First-principles data

| Compound | Symmetry | Functional | Hole effective mass mh* at 16° from [001] [m_0] | mh* perpendicular to that direction [m_0] |
|---|---|---|---|---|
| Sn2Sr3As4 | P21/c | r2SCAN+rVV10 | 1.2 | 0.61 |